First-principles data

Compound, Symmetry, Method, Energy of formation [eV per atom]
SrCu2SiS4, I-42m, r2SCAN+rVV10, -1.04
Sc2Hf3MoN6, C2/m, r2SCAN, -1.83
TaNi5Pb2, #139, r2SCAN, -0.11
Zr5Cd2PbB8, #156, r2SCAN, -0.81
Pd3BiSbTe2, #156, r2SCAN+rVV10, -0.36
Ba11BiCu6W6O36, #1, HSE06, -2.23
Ca2GeSiN4, #82, r2SCAN+rVV10, -1.18
Ni2SnSe3, #4, r2SCAN, -0.28
Ni5Al4Sn2, #164, r2SCAN, -0.45
MgZrCl6, #163, r2SCAN, -2.13
CaSiP2, I-42d, r2SCAN, -0.80
Re7CN2, #187, PBEsol, -0.13